Calculated properties

[r2SCAN+rVV10] cinnabar-type HgSe in P3221: heat of formation = -0.3 eV per atom [measured: HgSe (α, F-43m): formation enthalpy -58 kJ/mol, or -0.301 eV/atom (298 K, average of high-temperature measurements, third law vapour pressure)]
[Slack's formula on r2SCAN+D3's elastic constants] orthorhombic CsTiNbO5 in Pnma: lattice thermal conductivity estimated with the Slack equation at 300 K = 2.2 W/m-K
[r2SCAN meta-GGA] pyrite-type ruthenium ditelluride, (110) surface plane: surface energy γ = 1.2 J m-2
[Boltzmann equation in r2SCAN] orthorhombic In2Ga3O6N in Pmma: coherence fraction κ_C/(κ_P + κ_C) at 300 K from r2SCAN BTE calculations = 4.34 %, mean phonon Γ/ω at 300 K (r2SCAN BTE) = 1.52 %, r2SCAN direction-averaged lattice thermal conductivity κ_L at 300 K = 14.7 W/m-K
[r2SCAN meta-GGA] Zn4SbTe2I in I-42m, (102) surface: surface energy γ = 0.3 J m-2
[r2SCAN with the gap of HSE06, with independent particles] half-Heusler ScNiSb: thin-film extinction coefficient (k) at λ = 365 nm = 2.32, film RI at 365 nm = 3.41
[AMSET without the carriers' screening of phonons (r2SCAN's bands fitted to HSE06's, with spin-orbit coupling)] CsIn5Te8 in P2, temperature: 600, bands: hse06, carriers: holes, doping: 19: AMSET-predicted Seebeck coefficient α at n_h = 10¹⁹ cm⁻³ and T = 600 K = 512 μV/K, AMSET power factor S²σ at optimal hole doping at 600 K = 8.6 μW/(cm K²), maximum p-type power factor along the best axis at 600 K from AMSET = 13.3 μW/(cm K²), thermoelectric power factor (PF) anisotropy ratio, best/worst axis, with hole doping optimized for the best axis (AMSET, T = 600 K) = 138.3, dimensionless figure of merit at 600 K, optimized over hole concentration, for an assumed phonon thermal conductivity = 0.40
[r2SCAN+U] rhombohedral FeIr3O6 in R3: largest local moment = 3.85 Bohr magnetons, J_s = 0.00 T, magnetic energy difference ΔE = E_other − E_FM (lowest-energy other order) = -2 meV per magnetic atom
[r2SCAN meta-GGA] monoclinic Sr3ZnSi2O8 in C2/c: total magnetic moment per atom = 0.0 μB/atom
[r2SCAN meta-GGA] cubic LiZnSn in F-43m: width of the transparency window above the lowest plasmon = 0.00 eV, width of the hyperbolic energy window = 0.00 eV, metric chroma (C*) = 53, L* = 78, CIELAB red–green component = 22, b* value = 49
[r2SCAN meta-GGA] Nb4As3Se in P-6m2: heat of formation = -0.8 eV per atom
[r2SCAN meta-GGA] orthorhombic LaSiAsP2 in Pna2_1, temperature: 300: κ_L (avg., isotopically pure, 300 K, r2SCAN-BTE) = 4.23 W/m-K, fractional four-phonon contribution to the inverse lifetime of heat-carrying phonons at 300 K from Boltzmann transport theory at the r2SCAN level = 4.6 %, phonon mean free path at 50% cumulative lattice thermal conductivity at 300 K (BTE, r2SCAN) = 27.8 nm